Computed values

| Crystal | Space group | Method | Computed band-gap energy [eV] |
|---|---|---|---|
| ordered AgGa$_{1.5}$Al$_{0.5}$O$_4$H | No. 6 | hybrid DFT (HSE06) | 3.11 |